single Hf adatom at a close-packed step of Au(100) by DFT (PBEsol) (remark: the same calculation in r2SCAN+rVV10 missed its lab check on barriers; the adatom is metastable, as it's lower once it enters or rearranges the surface) -> hopping activation energy along the base of the step 0.494 eV
periclase (magnesia), gallium-for-magnesium substitution next to a sodium-for-magnesium substitution (GaMg–NaMg), charge -1, spin 1/2, about C2v symmetry, nucleus: Mg with 6 O at 2.05 to 2.11 Å, 4.24 Å from the atom with the most spin, mean of 2 alike by HSE06 hybrid DFT (remark: this charge is never the stable one) -> magnesium-25 quadrupole coupling constant eQV_zz/h -2.28 MHz, EFG asymmetry parameter η 0.01, Voronoi atomic spin population ρ 0.009 electrons, Ns↑ − Ns↓ in the atom's PAW sphere 0.003 electrons, site-projected net spin of p character (PAW sphere) 0.002 electrons, atomic d spin population ρd (PAW sphere) 0.001 electrons
1T-HfS2 in P-3m1, Sr on Hf's site, with the pure elements as reservoirs by rev-vdW-DF2 with HSE06 band edges (remark: not checked against measurements) -> defect formation energy E^f for a mid-gap Fermi level 2.46 eV, most stable charge state with the Fermi level at midgap -2 e
wurtzite gallium(III) nitride, iron-for-gallium substitution next to a magnesium-for-gallium substitution (FeGa–MgGa), charge -1, spin 5/2, about Cs symmetry, nucleus: Ga with 4 N at 1.91 to 1.96 Å, 3.16 Å from the atom with the most spin, mean of 2 alike by PBEsol on HSE06 geometries -> CQ(⁶⁹Ga) -8.31 MHz, Voronoi atomic spin population ρ 0.019 electrons